Calculated properties

HfSrTeO<sub>6</sub> (P-31c, trigonal), at 300 kelvin | r2SCAN | median velocity of phonons carrying heat along the worst-conducting direction 1.5 km/s | median τ<sub>ph</sub> (heat carriers, lowest-κ direction) 16 ps